formula  case  theory  remark  thermodynamic threshold (T = 0 K) [eV]
electron-attachment-induced fragmentation of vapor-phase SiFCl into SiCl⁻ and neutral F  -  PBE0-D3(BJ)//ωB97X-D3(BJ)  not checked against measurements  4.83
the gas-phase dissociative electron attachment e⁻ + NiCl2(AsH3) → NiCl(AsH3) + Cl⁻  -  r2SCAN-D4//ωB97X-D3(BJ)  not checked against measurements  -0.26
reaction Rh(SiH3)(CO)3(g) + e⁻ → Rh(SiH3)(CO)2⁻(g) + CO(g)  -  ωB97M-V//ωB97X-D3(BJ)  not checked against measurements  -0.24
the gas-phase dissociative ionization e⁻ + Mo(CO)4(PF3) → Mo(CO)3(PF3)⁺ + CO + 2 e⁻  -  ωB97M-V//ωB97X-D3(BJ)  not checked against measurements; far from the other functionals  9.36
gas-phase dissociative ionization e⁻ + SiMe(NH2) → Si(NH2)⁺ + CH3 + 2 e⁻  -  r2SCAN-D4//ωB97X-D3(BJ)  not checked against measurements  9.88
gas-phase ion-pair formation e⁻ + MoO2Cl(OtBu) → MoO2Cl⁻ + OtBu⁺ (rearranged) + e⁻  -  r2SCAN-D4//ωB97X-D3(BJ)  not checked against measurements; a ground state's spin is unsure  7.99
gas-phase dissociative electron attachment e⁻ + EtCOMe → CH3CHC(O)CH3 + H⁻  parent molecule: 2-butanone  CCSD(T)//ωB97X-D3(BJ)  not checked against measurements  3.16
gas-phase ion-pair formation e⁻ + IrCp(C2H4) → Ir(C2H4)⁺ + Cp⁻ + e⁻  -  r2SCAN-D4//ωB97X-D3(BJ)  not checked against measurements  9.69
gas-phase dissociative electron attachment e⁻ + Ti(NMe2)(OH) → Ti(NMe2)⁻ + OH  -  B2GP-PLYP-D3(BJ)//ωB97X-D3(BJ)  not checked against measurements  4.63
NH2⁻ + MoO fragmentation channel in DEA to gaseous MoO(NH2)  -  B2GP-PLYP-D3(BJ)//ωB97X-D3(BJ)  not checked against measurements  3.43
gas-phase dissociative electron attachment e⁻ + Si(O)MeF → SiOF + CH3⁻  -  r2SCAN-D4//ωB97X-D3(BJ)  not checked against measurements  3.62
gas-phase dissociative electron attachment e⁻ + AcOMe → CH3CO⁻ + OCH3  parent molecule: methyl acetate  r2SCAN-D4//ωB97X-D3(BJ)  not checked against measurements  3.75
electron-impact ion-pair formation from gas-phase GeF2(OH)2 yielding GeF2(OH)⁺ and OH⁻  -  PBE0-D3(BJ)//ωB97X-D3(BJ)  not checked against measurements  11.95
gas-phase electron-impact dissociative ionization Ti(SH) + e⁻ → Ti⁺ + SH + 2e⁻  -  CCSD(T)//ωB97X-D3(BJ)  not checked against measurements  10.08
gas-phase ion-pair formation e⁻ + HfCl(OMe)3 → Hf(OMe)3⁺ + Cl⁻ + e⁻  -  r2SCAN-D4//ωB97X-D3(BJ)  not checked against measurements  7.80
the gas-phase dissociative electron attachment e⁻ + RuO2F → RuOF + O⁻  -  ωB97M-V//ωB97X-D3(BJ)  not checked against measurements; unsure, as CCSD(T) disagrees; a ground state's spin is unsure  2.82